Ba2SrV2O8 (R-3m) by r2SCAN meta-GGA => magnetization M 0.00 μ_B/atom
rhombohedral CdTi(BO3)2 (No. 167) by r2SCAN meta-GGA => G 55 GPa, E-modulus 147 GPa